Formula, Space group, Case, Theory, Remark, Result
interstitial Be atom in organosilicate glass (SiCOH) with 25% CH2 bridges, -, "charge state +1, averaged over the lowest-energy site in each cell", r2SCAN, this method missed its lab check; the glass is a bond-switching model, distance from Be to its nearest atom 1.50 Å
AlAs (aluminium arsenide), "F-43m, no. 216", "As-core undissociated 60° dislocation with Be on the Al site,, Burgers vector 1/2⟨110⟩, line along ⟨110⟩, glide plane (111), core structure: glide set, with a 5/7 ring and a single period, one defect per 16.1 Å of line", r2SCAN, -, "distance from Be to its nearest atom (at the core, charge +1) 2.19 Å; Löwdin charge of Be (at the core, charge +1) 1.39 e; distance of its best site from the core's centre (charge +1) 3.4 Å; excess Voronoi volume of its best site in the clean core (charge +1) -5.5 %"
GaSb (gallium(III) antimonide), "F-43m, no. 216", "beryllium on the gallium sublattice at the Sb-core 30° Shockley partial dislocation, Burgers vector 1/6⟨112⟩, line along ⟨110⟩, glide plane (111), core structure: glide set, with its core atoms paired along the line, one defect per 17.3 Å of line", r2SCAN, -, "distance from Be to its nearest atom (at the core, charge -1) 2.43 Å; Löwdin charge of Be (at the core, charge -1) 1.30 e; distance of its best site from the core's centre (charge -1) 2.2 Å; excess Voronoi volume of its best site in the clean core (charge -1) -0.8 %"
Si (elemental silicon), "Fd-3m, no. 227", "Be_i at the interstitial-type Frank partial, Burgers vector 1/3⟨111⟩, line along ⟨110⟩, fault plane (111), core structure: 5/7 ring, with every atom fourfold, one defect per 15.4 Å of line", r2SCAN, -, "distance from Be to its nearest atom (in the bulk, charge +1) 2.29 Å; Löwdin charge of Be (in the bulk, charge +1) 1.52 e; Hirshfeld moment of Be (in the bulk, charge +1) 0.21 μB"